Calculated properties

PBEsol gives a (010) slab of orthorhombic CrFe2Rh3 (No. 65) (11.2 Å slab) (remark: doubtful) a density of states within about 0.2 eV of the Fermi level of 1.246 states/eV per atom, a spin polarisation near the Fermi level of 9.84 % and a largest spin moment on one atom of 3.085 μB.